First-principles data

1. CoSi2 (Fm-3m), free-standing 1.84 nm thick (111) film, 18 atomic layers, both faces Si-terminated and cut 0.77 Å above the next Co layer, with 8.2 O atoms/nm² adsorbed in an ordered layer on the top face: r²SCAN (remark: not checked against measurements) energy of adsorption per oxygen atom from 1/2 O2, negative when bound, neglecting zero-point vibrations -2.57 eV
2. solid phase of Y(C5H5)3, molecules joined by long bonds, space group P21/c, 8 formula units per primitive cell, hypothetical packing copied from the Ho analogue: rev-vdW-DF2 (remark: this method missed its lab check on differences between like compounds; this functional's sublimation energies depend on the pseudopotentials) static energy of sublimation ΔE_sub, phonons and molecular vibrations excluded 131.1 kJ/mol, sublimation enthalpy at 298 K from the static energy with a −2RT correction 126.1 kJ/mol, E(unrelaxed isolated molecule) − E(crystal per molecule) 156.1 kJ/mol, molecular relaxation energy (gas-phase minimum minus isolated molecule at its crystal geometry) -25.0 kJ/mol
3. amorphous In-Ga-Zn oxide (In:Ga:Zn = 1:3:6), Ga atom (bonded to 4 O at 1.83 to 1.92 Å) (the higher in coupling of 2 such), defect-free, quenched sample 1: HSE06 on r2SCAN geometries (remark: such values missed their lab check; a learned potential made the glass) ⁷¹Ga QCC (C_Q) 21.7 MHz
4. SiH2F2 adsorbate on Mo(321): optB88-vdW//rev-vdW-DF2 (remark: the same calculation in rev-vdW-DF2 missed its lab check; some starts fell apart, so it may be short-lived) E_ads (negative if bound) -1.91 eV, energy of formation from HF(g), SiH4(g) and H2(g) -4.50 eV
5. the gas-phase reaction PMe2(NEtMe) → PMe2 + NEtMe: r2SCAN-D4//PBE0-D3(BJ) (remark: not checked against measurements) bond-breaking enthalpy at 298 K 256.1 kJ/mol
6. (N_S–V_S) pair, both in one S plane, in free-standing trigonal-prismatic (2H) monolayer MoS2: rev-vdW-DF2 (remark: not checked against measurements) neutral formation energy from N2 gas and α-S 4.57 eV
7. clean copper (111) surface, reaction [C4H9O3P]H* + Hf(OtBu)4 → [C4H9O3P]Hf(OtBu)3* + tBuOH (Hf(OtBu)4 = tetrakis(tert-butoxo)hafnium) at a full inhibitor layer of butylphosphonic acid (bound by BuPO3H2 → PC4H10O3* + ½ H2; 5.4 per nm²), less one molecule per cell,, 1.48 nm² cell: r2SCAN+rVV10 (remark: not checked against measurements; a higher saddle may lie on the way; an unconfirmed saddle; the reference layer relaxed to a lower form) E_TS − E(separated reactants) 2.18 eV, activation energy from the adsorbed state 2.96 eV
8. W (Im-3m), in shear on (110) along [1-10], other stresses relaxed: r²SCAN true shear stress τ at γ = 17.5% 20.5 GPa, true shear stress τ at γ = 19.2% 20.0 GPa, true shear stress τ at γ = 21% 19.2 GPa
9. reaction Si(CH3)(N(C(CH3)(NCH3))(CH3))* → Me-amd* + SiCH3* on Ir(111), Me-amd: N,N'-dimethylacetamidinate: rev-vdW-DF2 transition-state N–Si bond length for the bond being broken 2.41 Å, TS imaginary mode frequency with a frozen slab (absolute value) 200 1/cm, net adsorbate charge at the transition state from Bader analysis 0.96 e, zero-point vibrational energy correction to the forward reaction barrier -0.02 eV
10. amorphous phase of In-Ga-Zn-O with 2:2:1 cation stoichiometry, Ga atom (neighbours O at 1.83, 1.85, 1.85 and 1.86 Å; nearest metal In at 3.04 Å), defect-free, quenched sample 8: HSE06 ΔSCF on r2SCAN geometries (remark: not checked against measurements; a learned potential made the glass) Ga 2p core-level binding energy shift relative to the Ga average in the defect-free film 0.06 eV
11. gaseous GaCl2I, name: dichloroiodogallium: PBE0-D3(BJ)//ωB97X-D3(BJ) (remark: not checked against measurements) adiabatic ionisation energy 9.81 eV, adiabatic electron affinity EA_ad 2.03 eV
12. substitutional Cl at the O site in a-InGaZnO with In:Ga:Zn = 3:2:1, mean over sites, Fermi level at the conduction band minimum, against ½Cl2 and ½O2: r²SCAN (remark: a learned potential made the glass; not checked against measurements; some of its traps are shallow in r2SCAN, and may ionise in a larger cell) energy of formation for charge state -1 3.74 eV